Calculated properties

fluorinated hexagonal (wurtzite) ZnO(10-10) with a surface F density of 11.9 nm⁻², surface Zn atom (bonded to 2 F and 2 O, and to Br of the adsorbate; 2.6 Å below the adsorbate-free surface's top heavy atom) beside reacted HBr (split into Br (on Zn) and H (on O)), adsorbed at an areal density of 0.75/nm² | PBEsol ΔSCF on r2SCAN+rVV10 geometries (remark: its lab check passed, but had no case like this; the surface is metastable, as it has a lower form; other products may be lower) | XPS chemical shift of Zn 2p3/2 from the substrate component 0.54 eV